With r2SCAN+rVV10, we obtain for a single Cu adatom on Cu(100) with Pt in a quarter of its top layer (remark: the added element's arrangement is assumed) a shortest distance to an Cu atom at the transition state of the lowest-barrier hop of 2.26 Å, a height h at the TS of the most favorable hop, above the top atom of the clean surface of 1.71 Å, a Bader charge in the transition state (TS) of the easiest hop of 0.12 e and a Hirshfeld spin moment (absolute value) of the diffusing adatom at the top of the lowest hopping barrier of 0.00 μB.